{"formula": "orthorhombic Sc2TiNi3Si3", "sg": "Amm2, no. 38", "xc": "PBE", "bulk elastic modulus [GPa]": 145}